| crystal | symmetry | system | method | remark | result |
|---|---|---|---|---|---|
| monoclinic Ta$_3$VO$_{10}$ | Pm | (001) plane strained biaxially by -0.8% | PBEsol | - | unit-cell parameter a 3.848 Å; b-axis length 3.760 Å; c-axis length 12.79 Å; volumetric mass density 6.762 g/cm^3; mean distance to the closest neighbouring atom 1.861 Å; minimum first-shell distance around Ta 1.871 Å |
| ErNi2Pb | #62 | - | PBE | - | formation enthalpy -0.21 eV/atom |
| monoclinic ordered Sn$_{0.25}$Ge$_{0.75}$O$_2$ | C2/m | - | PBE | - | cell volume per atom 10.4 A^3/atom |
| rhombohedral MgHgAsBr | R3m | - | PET-OMat-S (machine-learned potential) | without LO-TO splitting | highest phonon wavenumber at q = 0 (without LO–TO splitting) 288 cm-1 |
| tetragonal Pb$_2$ScNbO$_6$ | P4/mmm | - | MACE-MPA-0+D3(BJ) (machine-learned potential) | without LO-TO splitting | highest phonon wavenumber at q = 0 (without LO–TO splitting) 734 cm-1 |
| MgSn$_2$O$_3$ | - | two-dimensional structure, uniaxial strain of +4% parallel to the shortest primitive vector, no Poisson relaxation | LDA | - | CBM depth below vacuum 2.77 eV |
| tetragonal CuFe$_7$C$_2$ | P4/mmm | (001) plane strained biaxially by -0.5% | LDA | - | net magnetization 1.30 μB per atom |
| trigonal HgZn$_2$SeTe$_2$ | P3m1 | (10-10) plane strained biaxially by +3% | Stillinger-Weber (force field) | - | lowest optical phonon frequency at Γ (imaginary shown as negative) 44.58 cm-1 |
| monoclinic B$_8$N$_7$P | Cm | +1.6% uniaxial strain parallel to [100] | PBE | - | energy relative to the unstrained structure 3.754 meV/atom; axial stress under uniaxial loading (tensile positive) 11.53 GPa |
| O3-NaCoO$_2$ | - | uniaxial strain ∥ [1-100]: +3%, transverse dimensions constant | PBEsol | - | mean distance to the closest neighbouring atom 2.031 Å; minimum first-shell distance around Co 1.932 Å; longest Co bond length in the first coordination shell 1.960 Å |
| tetragonal CsKMn$_2$F$_6$ | P4/mmm | - | PBE+U | - | calculated lowest unoccupied minus highest occupied band energy on the Brillouin-zone sampling grid (can exceed the band gap, 0 if smaller than 0.1 eV) 4.38 eV |
| monoclinic Ru$_3$AuAlB$_7$ | Pm | (001) plane strained biaxially by +1% | PBEsol | - | calculated E$_{gap}$ 0.00 eV |